First-principles data

r²SCAN predicts that Cl substituting for Ni at the Σ5 (310)[001] symmetric tilt grain boundary in fluorite NiSi2 (Γ = 1/0.92 atoms/nm²) (remark: not checked against measurements; a lower, rearranged form isn't counted; the fracture surfaces are metastable; the cut leaves faces that lie above the crystal's plain ones) has a Rice-Wang change in the work of separation per solute atom (negative if embrittling) (solute left where the cleavage finds it) of -1.97 eV, a change in the work of separation per area (solute left where the cleavage finds it) of -0.34 J/m² and a free-surface segregation energy from a substitutional site in bulk NiSi2 (negative if bound) (solute left where the cleavage finds it) of -5.18 eV.

GGA-PBEsol gives Sn at a Σ = 7 (321)[-111] symmetric tilt boundary in BCC Mo (Γ = 1/0.93 atoms/nm²) (remark: only its sign in r2SCAN was checked against measurements) a Rice-Wang change in the work of separation per solute atom (negative if embrittling) (solute at its most stable site on either fracture surface) of -1.79 eV.

RPBE predicts that Mn at the coincidence interface of Ru(0001) with Ta-terminated WC-type TaN(0001) (one solute atom per 1.01 nm², matched at 16:13 surface cells, rotated by 13.9°, TaN strained by 2.2% and 2.2%) (remark: the same calculation in r2SCAN missed its lab check; an idealized interface, with no sites tried inside the TaN; the conductor would break within itself first) has a Rice-Wang change in the work of separation per solute atom (negative if embrittling) (solute on the TaN fracture surface) of 0.11 eV.

r²SCAN predicts that Al3Sc(111) / TaN(0001) (WC type, Ta-terminated) coincidence interface containing interstitial B (one solute per 0.87 nm² of interface, lattice-matched at 1:4 surface cells with a 0° twist, mismatch strain of -1.6% and -1.6% taken up by TaN) (remark: this method missed its lab check; an idealized interface, with no sites tried inside the TaN; the host has moments that may be an artifact; the conductor would break within itself first) has a Rice-Wang change in the work of separation per solute atom (negative if embrittling) (solute on the TaN fracture surface) of -0.54 eV and a change in the work of separation per area (solute on the TaN fracture surface) of -0.10 J/m².

GGA-PBEsol gives Mn segregated at the Σ7 (321)[-111] symmetric tilt grain boundary in fcc Ir (Γ = 1/0.83 atoms/nm²) (remark: only its sign in r2SCAN was checked against measurements) a Rice-Wang change in the work of separation per solute atom (negative if embrittling) (solute at its most stable site on either fracture surface) of -0.59 eV.

RPBE gives Sn at the coincidence interface of Al(111) with Al2-terminated α-Al2O3(0001) (one solute per 0.83 nm² of interface, lattice-matched at 3:1 surface cells with a 30° twist, mismatch strain of 2.8% and 2.8% taken up by Al2O3) (remark: the same calculation in r2SCAN missed its lab check; an idealized interface, with no sites tried inside the Al2O3; the interface's composition is only metastable; the fracture surfaces are metastable; the host has moments that may be an artifact; the conductor would break within itself first) a Rice-Wang change in the work of separation per solute atom (negative if embrittling) (solute on the Al2O3 fracture surface) of -1.18 eV.

GGA-PBEsol gives O at the Σ11 (113)[1-10] symmetric tilt grain boundary in fcc Al (one solute atom per 0.93 nm²) (remark: only its sign in r2SCAN was checked against measurements) a Rice-Wang change in the work of separation per solute atom (negative if embrittling) (solute left where the cleavage finds it) of -0.39 eV.

r²SCAN gives Zn at the coincidence interface of Cu(111) with cubic (3C) SiC(111) terminated by Si (one solute per 0.72 nm² of interface, lattice-matched at 13:9 surface cells with a 13.9° twist, mismatch strain of -1.4% and -1.4% taken up by SiC) (remark: this method missed its lab check; an idealized interface, with no sites tried inside the SiC; the conductor would break within itself first; includes a transfer of charge that parted faces wouldn't have) a Rice-Wang change in the work of separation per solute atom (negative if embrittling) (solute on the SiC fracture surface) of -0.37 eV and a change in the work of separation per area (solute on the SiC fracture surface) of -0.08 J/m².

GGA-PBEsol predicts that S at the Σ5 (310)[001] symmetric tilt grain boundary in fcc Rh (one solute atom per 0.91 nm²) (remark: only its sign in r2SCAN was checked against measurements) has a Rice-Wang change in the work of separation per solute atom (negative if embrittling) (solute left where the cleavage finds it) of -1.83 eV.

GGA-PBEsol gives H segregated at the Σ7 (321)[-111] symmetric tilt grain boundary in fcc Cu (Γ = 1/0.96 atoms/nm²) (remark: only its sign in r2SCAN was checked against measurements) a Rice-Wang change in the work of separation per solute atom (negative if embrittling) (solute left where the cleavage finds it) of -0.50 eV.

RPBE predicts that W segregated to the coincidence interface between Mo(001) and TiN(001) (one solute per 0.79 nm² of interface, lattice-matched at 8:9 surface cells with a 45° twist, mismatch strain of -0.7% and -0.7% taken up by TiN) (remark: the same calculation in r2SCAN missed its lab check; an idealized interface, with no sites tried inside the TiN) has a Rice-Wang change in the work of separation per solute atom (negative if embrittling) (solute on the Mo fracture surface) of -0.13 eV.

RPBE predicts that Co substituting for Al at the coincidence interface of RuAl(110) with Ti-terminated TiN(111) (one solute atom per 1.64 nm², matched at 13:21 surface cells, rotated by 11.3°, TiN strained by 1.7% and -1.2%) (remark: the same calculation in r2SCAN missed its lab check; an idealized interface, with no sites tried inside the TiN; the conductor would break within itself first) has a Rice-Wang change in the work of separation per solute atom (negative if embrittling) (solute on the RuAl fracture surface) of 0.39 eV.

RPBE gives hcp-Ru STGB (11-22)[1-100] with Ta solute (Γ = 1/0.95 atoms/nm²) (remark: only its sign in r2SCAN was checked against measurements) a Rice-Wang change in the work of separation per solute atom (negative if embrittling) (solute at its most stable site on either fracture surface) of -0.04 eV.

r2SCAN+rVV10 predicts that H at the coincidence interface of Rh(111) with two sheets of graphene (one solute atom per 0.81 nm², matched at 13:16 surface cells, rotated by 13.9°, graphene strained by -1.6% and -1.6%) (remark: the same calculation in r2SCAN missed its lab check; an idealized interface, with no sites tried inside the graphene; the host has moments that may be an artifact) has a Rice-Wang change in the work of separation per solute atom (negative if embrittling) (solute on the graphene fracture surface) of 1.93 eV and a change in the work of separation per area (solute on the graphene fracture surface) of 0.38 J/m².

RPBE gives tin at the coincidence interface joining Cu(111) to bcc Ta(110) (A = 0.78 nm² per solute, coincidence lattice of 14:10 surface meshes, azimuthal rotation 10.2°, Ta strained by 3.1% and -2.7%) (remark: the same calculation in r2SCAN missed its lab check; an idealized interface, with no sites tried inside the Ta; the conductor would break within itself first) a Rice-Wang change in the work of separation per solute atom (negative if embrittling) (solute on the Ta fracture surface) of -0.67 eV.

RPBE predicts that Ti at the coincidence interface of Ru(0001) with Ti(0001) (A = 1.01 nm² per solute, coincidence lattice of 16:13 surface meshes, azimuthal rotation 13.9°, Ti strained by 2.2% and 2.2%) (remark: the same calculation in r2SCAN missed its lab check; an idealized interface, with no sites tried inside the Ti; the conductor would break within itself first) has a Rice-Wang change in the work of separation per solute atom (negative if embrittling) (solute on the Ru fracture surface) of -0.33 eV.